Computed values

compound	method	remark	activation energy Ea (reference: reactants adsorbed separately) [eV]
*MoBr2 + *H → *MoBr + *HBr on Mo(110)	r²SCAN+rVV10//rev-vdW-DF2	the same calculation in rev-vdW-DF2 missed its lab check; probably too high; only an estimate, as no saddle converged; the top lies below the separated reactants or products	2.31